First-principles data

[DFT (PBE)] TiSi (titanium monosilicide) (Cmmm, No. 65), +1.5% biaxial strain in the (001) plane: computed E_gap = 0.00 eV; vs lab value: unstrained TiSi (Pnma): band gap 0 eV (metallic, no gap)
[HSEsol] In2AlN3 (C2/m): computed E_gap = 1.73 eV
[B3LYP] GaAlAsP (Pmm2, No. 25), at 1.5 GPa: computed E_gap = 2.50 eV
[DFT (PBE)] MnCoB₂ (Pmn2₁, No. 31), -1.2% uniaxial strain along [001]: computed E_gap = 0.00 eV
[RPBE] alpha-tungsten trioxide (P4/ncc, No. 130): computed E_gap = 0.56 eV; vs lab value: WO3 (P21/c): band gap 2.7 eV (indirect)
[DFT-LDA] B2 rhodium aluminide (Pm3̄m, No. 221), at 5 GPa: computed E_gap = 0.00 eV
[GW (G0W0 from PBE)] BiSbO₄ (bismuth antimonate) (Cmmm, No. 65), at 4 GPa: computed E_gap = 1.72 eV
[PBE0] Sr₃HfTiO₇ (I4mm, No. 107): computed E_gap = 4.04 eV
[PBE+D3(BJ)] Ga₄PN₃ (P4̄3m, No. 215), at 15 GPa: computed E_gap = 0.00 eV
[rSCAN] MgCdZn₂Te₄ (Pm, No. 6): computed E_gap = 1.57 eV
[DFT (PBE)] TaWMo₂Se₈ (Cm, No. 8), +0.75% uniaxial strain along [001]: computed E_gap = 0.00 eV
[GW (G0W0 from PBE)] CuAu-ordered GaP₀.₅As₀.₅ (P4̄m2, No. 115), on the lattice of Al2PAs: computed E_gap = 1.55 eV; vs lab value: unstrained GaP0.5As0.5 (alloy, F-43m): band gap 2.05 eV
[DFT (PBEsol)] La₂CuZrS₆ (Fm3̄m, No. 225), on the lattice of La2CuTiS6: computed E_gap = 0.00 eV
[HSE06 hybrid DFT] TiSi₂O₆ (C2, No. 5), on the lattice of SnSi2O6: computed E_gap = 6.15 eV
[rVV10] ordered Hf₀.₇₅Zr₀.₂₅S₂ (C2/m, No. 12), -0.8% uniaxial strain along [001]: computed E_gap = 0.77 eV
[DFT-LDA] cubic EuNbO₃: computed E_gap = 0.00 eV